DFT results

When BiBa2I [R-3m, #166] is calculated with HSE06, the calculated minimum direct band gap is 1.47 eV.
When In2AgTe3I [Cm, #8] is calculated with HSE06, the calculated minimum direct band gap is 1.27 eV.
When In2BeS4 [I-42m, #121] is calculated with r²SCAN, the calculated minimum direct band gap is 2.19 eV.
We ran HSE06 on Ga2AgTe3I [Cm, #8] and found that its calculated minimum direct band gap is 1.33 eV.